Simulation summary

PBE force theorem predicts that CsFeO2 (I-42d) (transition: Néel) has a θ_CW (magnetic force theorem) of -2044 K, a magnon bandwidth W (force theorem) of 350 meV and a speed of spin waves within the force-theorem approach of 112.4 km/s.
PBE force theorem predicts that rhombohedral TiCrO3 (R3c) (transition: Curie) has a θ_CW (magnetic force theorem) of 560 K, a magnon bandwidth W (force theorem) of 212 meV and a magnon stiffness calculated with the force theorem of 492 meV Å².